Simulation summary

dried amorphous SiO2 surface with strained, exposed Si and a free OH density of 1.4 nm⁻², surface O atom (bonded to H and Si; 0.8 Å below the adsorbate-free surface's top heavy atom) beside reacted hexafluoroacetylacetone (enol) (split into C5HF6O2 (on Si) and H (on O)), coverage 0.69 per nm²
functional: r2SCAN ΔSCF on r2SCAN+rVV10 geometries
remark: its lab check passed, but had no case like this; one small patch, and a learned potential made the glass; the surface is metastable, as it has a lower form; other products may be lower
EB(O 1s) (adsorbate-free surface E_vac = 0, calibrated to one experimental line): 538.28 eV
O 1s chemical shift referenced to the substrate's own O 1s line: 0.11 eV
O 1s XPS shift due to initial-state effects, measured from the substrate's own peak: -0.42 eV
relaxation contribution to the O 1s chemical shift with respect to the substrate peak: 0.53 eV